DFT results

formula  space group  case  functional  density of states N(E) averaged over approximately EF ± 0.4 eV [states/eV per atom]
YPd3Al2  P63/mmc  -  HSE12  0.317
Ge4Bi3InTe10  Pm  neutral bismuth vacancy defect (VBi) (site 3 of 3), periodic cell with 36 atoms  HSE  0.268